Computed values

Within r2SCAN+U, MnIn2O4 (Fd-3m) is found to have a volume of 13.2 Å³ per atom.

NaAs (P21/c) was studied in r2SCAN+rVV10, where its volume equals 23.0 Å³ per atom.